First-principles data

orthorhombic SnWO4; r²SCAN; strongest Raman line 766 cm-1; strongest Raman line percent of area 52; strongest Raman line efficiency 9900 ×10⁻⁹ per cm per sr; total Raman efficiency 19000 ×10⁻⁹ per cm per sr; mean electronic permittivity 6.39
Bi1 Mg3 Sb1 in P3m1; r²SCAN+rVV10 and r²SCAN; strongest Raman line 104 cm-1; strongest Raman line percent of area 58; strongest Raman line efficiency 10000 ×10⁻⁹ per cm per sr; total Raman efficiency 18000 ×10⁻⁹ per cm per sr; mean electronic permittivity 12.81
Mo1 Se6 W2 in P3m1; r²SCAN+rVV10 and r²SCAN; strongest Raman line 254 cm-1; strongest Raman line percent of area 52; strongest Raman line efficiency 1700 ×10⁻⁹ per cm per sr; total Raman efficiency 3200 ×10⁻⁹ per cm per sr; mean electronic permittivity 11.51
As1 Bi1 O1 Sr4 in I4mm; r²SCAN+rVV10 and r²SCAN; strongest Raman line 95 cm-1; strongest Raman line percent of area 45; strongest Raman line efficiency 340 ×10⁻⁹ per cm per sr; total Raman efficiency 750 ×10⁻⁹ per cm per sr; mean electronic permittivity 7.35
I1 O6 Pb1 Rb1 in P6322; r²SCAN; strongest Raman line 563 cm-1; strongest Raman line percent of area 63; strongest Raman line efficiency 490 ×10⁻⁹ per cm per sr; total Raman efficiency 780 ×10⁻⁹ per cm per sr; mean electronic permittivity 3.20
double perovskite La2MgGeO6; r²SCAN; strongest Raman line 258 cm-1; strongest Raman line percent of area 40; strongest Raman line efficiency 100 ×10⁻⁹ per cm per sr; total Raman efficiency 250 ×10⁻⁹ per cm per sr; mean electronic permittivity 4.38
Mo3Se2S4 in P-6m2; r²SCAN+rVV10 and r²SCAN; strongest Raman line 377 cm-1; strongest Raman line percent of area 39; strongest Raman line efficiency 1800 ×10⁻⁹ per cm per sr; total Raman efficiency 4600 ×10⁻⁹ per cm per sr; mean electronic permittivity 11.64
Ca1 O1 S1 Zn1 in Cmc21; r²SCAN; strongest Raman line 100 cm-1; strongest Raman line percent of area 18; strongest Raman line efficiency 25 ×10⁻⁹ per cm per sr; total Raman efficiency 140 ×10⁻⁹ per cm per sr; mean electronic permittivity 4.31